1. interstitial H near the interface of amorphous La2O3 on amorphous HfO2, 5.2 Å into the amorphous HfO2 from interface 1, bonded to 1 O at charge +1, bonded to 3 Hf at charge -1: HSE06 (remark: one site in one model; this method missed its lab check) (+1/-1) charge transition level above the VBM of amorphous La₂O₃ 2.98 eV, EC − Et (+1/-1, a-La₂O₃) 1.74 eV, (+1/-1) charge transition level above the VBM of amorphous HfO₂ 3.66 eV, EC − Et (+1/-1, a-HfO₂) 1.89 eV
2. interstitial H near the a-La₂O₃/a-SiO₂ interface, host a-SiO₂, depth from interface 1: 4.2 Å, bonded neighbors: 1 O at q = +1, 1 Si at q = -1: r²SCAN (remark: one site in one model; a metastable level in HSE06; not converged with the cell's size; its depth differs with its charge; the same calculation in HSE06 missed its lab check) (+1/0) charge transition level above the VBM of amorphous La₂O₃ 3.64 eV